Calculated properties

[DFT (r2SCAN)] SrCaAu4 (space group Immm): hyperbolic window width = 0.25 eV, ⟨ε2^inter⟩ (800–2500 nm) = 9.5